Calculated properties

When trigonal HfNiAuAl in P-3m1, no. 164 is calculated with rVV10, the mean density of states in a window of roughly ±0.4 eV centred on EF is 0.469 states/eV per atom.
When rhombohedral Pt2Te3 in R-3m, no. 166 is calculated with DFT-LDA, the mean density of states in a window of roughly ±0.4 eV centred on EF is 0.345 states/eV per atom.
We ran optB88-vdW on the point defect Pd_{In}^{0} in rhombohedral Sc4RhPd2In in R-3m, no. 166 (32-atom supercell) and found that its mean density of states in a window of roughly ±0.4 eV centred on EF is 0.689 states/eV per atom.
We ran r²SCAN on the point defect Ti_{Ta} (site 2 of 7) in orthorhombic ordered Ta0.9375Nb0.0625 in Cmmm, no. 65 (substituted fraction x = 1/45) and found that its mean density of states in a window of roughly ±0.4 eV centred on EF is 1.311 states/eV per atom.
We ran GGA-PBEsol on rhombohedral ordered Ga0.8Al0.2As0.2Sb0.8 in R3m, no. 160 and found that its mean density of states in a window of roughly ±0.4 eV centred on EF is 0.053 states/eV per atom.
When Hf2Fe7 in C2/m is calculated with r2SCAN+rVV10, the mean density of states in a window of roughly ±0.4 eV centred on EF is 0.584 states/eV per atom, the near-EF spin polarization is -23.20 % and the largest on-site spin moment is 2.723 Bohr magnetons.
We ran GGA-PBEsol on the point defect Bi_{Sc} in hexagonal Sc2AsSe in P6_3/mmc, no. 194 (Bi doping level: 6.25%) and found that its mean density of states in a window of roughly ±0.4 eV centred on EF is 0.425 states/eV per atom.
When tetragonal VSiTe in P4/nmm, no. 129 is calculated with DFT-LDA, the mean density of states in a window of roughly ±0.4 eV centred on EF is 0.633 states/eV per atom.